Calculated properties

compound, case, functional, remark, result
hydroxylated m-HfO2(-111) with 2.3 terminal and 2.3 bridging OH groups per nm², "band of the bend of OH bonded to two Hf (mixed with the antisymmetric Hf-O stretch of O bonded to three Hf; the 3rd highest in wavenumber of 4 such; one mode per cell) at the reacting site after the step O-HfCl3* + H2O → O-HfCl2(OH)* + HCl (earlier: HfCl4 binds at O-H and loses Cl as HCl), cell area 1.3 nm²", rev-vdW-DF2, such values missed their lab check in r2SCAN+rVV10; the product may have lower forms, harm. freq. 656 cm^-1
amorphous In-Ga oxide (In:Ga = 1:5), "O atom (neighbours Ga at 1.88 Å (which has 4 O), Ga at 1.92 Å (5 O), Ga at 1.92 Å (5 O)), defect-free, quenched sample 4, 1 eV broadening, energy scale calibrated to ZnO's measured peak", LAK with a full core hole on r2SCAN geometries, not checked against measurements; a learned potential made the glass, maximum cross-section σ_max of the 1st of 3 O K-edge absorption peaks 1.17 Mb; peak absorption cross section at the oxygen K edge (2nd peak out of 3) 0.83 Mb; σ_abs at the 3rd of 3 O K-edge peaks 0.76 Mb